Calculated properties

Calculations on rhombohedral TiBaO3 (uniaxial [11-20] strain of +1.5%, laterally clamped) with vdW-DF3-opt2 yield a strain energy of 2.126 meV atom⁻¹ and a uniaxial stress (tension positive) of 3.632 GPa.
Calculations on cubic TiAuAl intermetallic in No. 216 with PBE0 yield a computed Eg^dir of 2.211 eV.
Calculations on trigonal magnesium zinc fluoride (MgZn2F6) in No. 162 with PBEsol+D3(BJ) yield an average electron effective mass of 0.48 m0.
With r2SCAN meta-GGA, we obtain for hexagonal barium aluminum oxide (BaAl2O4) in No. 182 (shear strain of +3.6% between the [1-100] and [0001] directions) a lowest zone-center optical phonon frequency (negative if imaginary) of 51.65 1/cm, an average ε∞ of 2.853 and a static refractive index n(0) averaged over directions of 1.689. Experiment gives unstrained BaAl2O4 (P63) a refractive index of 1.683 (at 589 nm).